First-principles data

HISS predicts that the (010) surface plane of Ni2CoTe2 (Ibam) (5.2 Å thin film) (remark: doubtful: it includes the strain energy of another functional's geometry) has a specific surface energy of 0.5 J m⁻².